According to r²SCAN+rVV10, the reaction Hf(NMe2)4 → C8H23HfN4* + H* (by C-H scission; Hf(NMe2)4 = tetrakis(dimethylamido)hafnium) at a full inhibitor layer of butylsilane (bound by SiH3(nBu) → SiC4H11* + ½ H2; 4.7 per nm²) on bare W(110) (1.48 nm² cell) has an atoms-in-molecules (AIM) charge of the reacting W atom at the transition state of 0.30 e, an atoms-in-molecules (AIM) charge of the reacting C atom at the transition state of 0.60 e and an atoms-in-molecules (AIM) charge of the reacting H atom at the transition state of -0.33 e.